First-principles data

## fcc Cu Σ9 (221)[1-10] symmetrical tilt grain boundary with Bi impurity, one impurity atom per 0.77 nm²
r2SCAN meta-GGA results
remark: not checked against measurements
free-surface segregation energy, ΔE_seg^FS, relative to substitutional solute in bulk Cu, for the lowest-energy site on either fracture surface (negative = segregation favored): -3.13 eV